Q: What does HSE06 on r2SCAN geometries give for Cd-substituted BP (F-43m, B-site dopant fraction 6.25%, dopant concentration 2.7×10²¹ cm⁻³) (non-SOC calculation, ordered array of neutral impurities, host at its undoped r2SCAN lattice constants) (remark: not checked against measurements)?
A: The calculated band gap of the pristine host is 1.962 eV.